Calculated properties

[SevenNet-l3i5 (machine-learned potential)] BaPd2Ga (space group R-3m, #166): Voigt–Reuss–Hill shear modulus = 16.22 GPa, isotropic Young's modulus in the Voigt–Reuss–Hill (VRH) scheme = 44.52 GPa, c11 = 89.50 GPa, c12 = 49.02 GPa, c13 = 41.19 GPa, c33 = 82.02 GPa
[r2SCAN+rVV10] In4NAs2P (space group R3m, #160): theoretical energy band gap = 0.00 eV
[HSE06] La2InCu (space group Fm-3m, #225): formation energy = -0.36 eV/atom
[PBEsol] MgYGaGe2 (space group P3m1, #156): formation energy = -0.49 eV/atom
[LDA] LaTeF (space group P4/nmm) (remark: doubtful: it includes the strain energy of another functional's geometry): ΔE relative to P63/mmc = 27.25 meV per atom
[PBEsol] Ga3AlNAs3 (space group P3m1, #156) (remark: without LO-TO splitting): highest-frequency Γ mode without LO–TO splitting = 568 cm^-1
[PET-OMAD-S (machine-learned potential)] GeSi2 (space group C2/m, #12): K0 = 80 GPa
[AM05] Ti6CuRu2Zn3 (space group Cmmm, #65) (remark: doubtful: it includes the strain energy of another functional's geometry): formation energy = -0.34 eV/atom